Calculated properties

compound, space group, case, theory, remark, result, measured
"AB-type Ru-on-Ru(10-15) thermal ALD (A = Ru(acac)3, B = B2H6)", -, "doses: 10 Pa for 2 s then 100 Pa for 10 s, with 5 s purges, acac: acetylacetonate", a mean-field microkinetic model on rev-vdW-DF2 (worse than guessing on published processes), "this model missed its lab check; every site acts as a step edge in the model; the precursor already loosens a ligand as it lands; the model has no sink for the precursor's carbon, so any that stays limits growth; saturation is unsure, as dense layers rebuild the surface; no growth of Ru, with solid B favoured; that may be false, as this functional puts deposition too far uphill", net Ru growth per cycle at 200 °C 0.00 atoms/nm²; net Ru growth per cycle at 300 °C 0.00 atoms/nm²; net Ru growth per cycle at 400 °C 0.00 atoms/nm², -
*Co(CH3)Cl + *H → *CoCl + *CH4 on the mixed Al/Co-terminated CoAl(110) surface, -, -, rev-vdW-DF2, "the saddle is only one stage's, and another may be higher; DFT didn't follow the whole path", "length of the breaking Co-C bond in the transition state 2.01 Å; carbon-hydrogen distance in the activated complex (bond being formed) 1.51 Å; rigid-slab imaginary frequency at the first-order saddle point, given as a positive number 725 1/cm; q_Bader(ads) at the TS -0.99 e; zero-point vibrational energy correction to the forward reaction barrier 0.01 eV", -
Pt in place of one Ru atom 2.2 Å below the Ru/Si-terminated CsCl-type RuSi(110) surface, -, -, r2SCAN+rVV10 on rescaled rev-vdW-DF2 geometries, the same calculation in rev-vdW-DF2 missed its lab check on pure metals, "substitutional formation energy E_form (Pt supplied by solid platinum, Ru removed to solid ruthenium) 0.52 eV; E_seg (vs. equivalent site 4.2 Å deep, negative when this site is preferred) -0.39 eV", -
CN adsorbed on NiSi(111) exposing both Ni and Si atoms, -, -, optB88-vdW//rev-vdW-DF2, the same calculation in rev-vdW-DF2 missed its lab check, "ΔE_form with CH4, NH3 and H2 gases as the energy reference 2.09 eV", -
InGaZnO4 with an amorphous structure, -, "O atom (bonded to 1 In and 3 Ga; 2.99 Å from the defect) at an O vacancy (charge +2; the missing O was bonded to 1 In, 2 Ga and 1 Zn; nearest metals Ga at 2.2 Å, Ga at 2.2 Å, In at 2.3 Å, Zn at 2.7 Å and In at 3.3 Å)", r2SCAN, "not checked against measurements; a learned potential made the glass; without the cell's charged background, about 0.2 eV higher per unit of positive charge; with the core hole its sign may differ", initial-state O 1s core-level binding energy shift relative to the O average in the defect-free film 0.16 eV; initial-state ΔBE(O 1s) vs. the same atom without the defect 0.42 eV, -
the reactant complex of the gas-phase ligand exchange MoOF4 + SiH3N(CH3)2 → MoO(N(CH3)2)F3 + SiH3F, -, singlet, PW6B95-D3(BJ)//ωB97X-D3(BJ), not checked against measurements, enthalpy relative to the separated reactants at 298 K -80.5 kJ/mol, -
cubic copper, "Fm-3m, #225", "C-P pair (interstitial C and P on Cu's site), 108 atoms in the defect-free supercell", r2SCAN, not checked against measurements, E_bind for the most energetically favourable geometry found (positive if bound) 0.304 eV, -
zinc-blende ZnSe, -, As_Zn, r2SCAN with HSE06 band edges, the host's gap may be too narrow, transition level ε(0/+1) measured from the VBM 1.65 eV; donor ionization energy (0/+1) 0.78 eV; acceptor ionization energy (-1/0) 2.15 eV; transition level ε(-1/0) measured down from the CBM 0.27 eV, "ZnSe (F-43m): defect level above the valence band 110 meV, or 0.11 eV (for As, acceptor)"
"hydroxyl-terminated α-Al2O3(0001), 15.3 bridging OH per nm²", -, "reaction O-AlCl2* + H2O → O-AlCl(OH)* + HCl (co-reactant's ligand exchange; following O-H* + AlCl3 → O-AlCl2* + HCl; the grafted Al is bonded to one O and two OH of the surface), cell cross-section 1.37 nm² parallel to the surface", r2SCAN+rVV10, not checked against measurements, "pre-reaction adsorption energy, negative when bound -0.79 eV; net reaction energy including product desorption, from separated reactants to separated products 0.21 eV", -
"surface of dried amorphous SiO2, with exposed Si atoms under strain and 1.4 free OH per square nanometre", -, "Br atom (in Br3Hf; bonded to Hf; one of 2 alike) of reacted HfBr4 (split into Br3Hf (on O and Si) and Br (on Si)), adsorption density 0.69 nm⁻²", r2SCAN+rVV10, "one small patch, and a learned potential made the glass; the surface is metastable, as it has a lower form; other products may be lower", "d(Br–Hf) 2.56 Å; height along the surface normal, measured from the adsorbate-free slab's topmost heavy atom -0.5 Å", -
the gas-phase dissociation Ir(hfac)(C2H4)2⁻ → Ir(hfac)(C2H4)⁻ + C2H4, -, hfac: hexafluoroacetylacetonato, ωB97M-V//ωB97X-D3(BJ), not checked against measurements, ΔE_diss(0 K) 2.23 eV, -
"Ti(OMe)4 adsorbed on fluorinated monoclinic HfO2(-111), with 18.3 F per nm²", -, "molecular adsorption, coverage 0.76 nm⁻²", RPBE-D3//r2SCAN+rVV10, "not checked against measurements; counts from the monomer, though the vapour can be largely dimers; the surface is metastable, as it has a lower form; a bond of the surface opens", adsorption energy (negative if bound) -2.12 eV, -